Simulation summary

A neutral Mg vacancy in Mg2GeO4 (space group Fd-3m) (28-atom cell, from the pure elements) was studied in MS2 (remark: doubtful: it includes the strain energy of another functional's geometry), where its formation energy equals 8.89 eV.
A neutral P antisite on the Al site (next to 1 As and 3 P) in Al2 As3 In2 P1 (space group R3m) (32-atom host supercell, chemical potentials taken from the elemental phases) was studied in GGA-PBEsol, where its formation energy equals 2.41 eV.
A neutral Cd vacancy defect in cadmium magnesium sulfide (CdMgS2) (space group P3m1) (36-atom host supercell, chemical potentials taken from the elemental phases) was studied in r2SCAN+D4, where its formation energy equals 4.81 eV.
Within SevenNet-l3i5 (machine-learned potential), a neutral O vacancy defect (site 1 of 2) in O8 Si2 Ta1 Y1 (space group I-4m2) (36-atom host supercell, chemical potentials taken from the elemental phases) is found to have a formation energy of 5.29 eV.
Within LDA, the neutral N self-interstitial in aluminum nitride (AlN) (space group I4/mmm) (-2% biaxial (001) strain, 32-atom supercell, N-rich conditions) (remark: doubtful: it includes the strain energy of another functional's geometry) is found to have a formation energy of 4.83 eV.
Within PET-OMAD-S (machine-learned potential), a neutral C antisite on the Ge site in C1 Ge2 Si3 (space group Cm) (30-atom host supercell, chemical potentials taken from the elemental phases) is found to have a formation energy of 0.83 eV.
A neutral Sn vacancy defect (site 2 of 2) in tin carbide (SnC) (space group P63mc) (+0.8% biaxial (0001) strain, 32-atom supercell, Sn-rich conditions) was studied in r2SCAN+D3(BJ) (remark: doubtful: it includes the strain energy of another functional's geometry), where its formation energy equals 6.22 eV.
Within GGA-PBEsol, a neutral As-on-W antisite in WMoP2As2 (space group Cm) (36-atom cell, from the pure elements) is found to have a formation energy of 3.04 eV.
A neutral Ca antisite on the Cu site in calcium copper fluoride (CaCuF4) (space group I4/mcm) (24-atom host supercell, chemical potentials taken from the elemental phases) was studied in GGA-PBE, where its formation energy equals -6.40 eV.
Within SevenNet-l3i5 (machine-learned potential), a neutral Si vacancy (site 6 of 14) in GeSi14C (space group P3m1) (48-atom cell, from the pure elements) is found to have a formation energy of 2.66 eV.
A neutral Si vacancy defect (site 1 of 2) in C3 Nb1 Si2 (space group P3m1) (24-atom host supercell, chemical potentials taken from the elemental phases) was studied in GGA-PBE, where its formation energy equals 5.40 eV.
A neutral H interstitial in cesium silver yttrium bromide (Cs2AgYBr6) (space group Fm-3m) (30-atom host supercell, chemical potentials taken from the elemental phases) was studied in GGA-PBEsol, where its formation energy equals 2.27 eV.